DFT results

compound & space group & system & functional & result \\
\hline
In2GeHfO7 & No. 8 & - & DFT-PBE & theoretical density 6.154 g/cc; mean NN distance 1.904 Å; unit-cell parameter b 9.063 Å; lattice constant c 5.340 Å; conventional-cell β 101.5 degrees; average of the 4 shortest interatomic distances from the Hf site 1.975 Å \\
W2MoSi6 & No. 21 & biaxial ε∥ = -1.2%, (010) plane & DFT (LDA) & lowest zone-centre optic mode frequency (negative when imaginary) 161.0 cm^-1 \\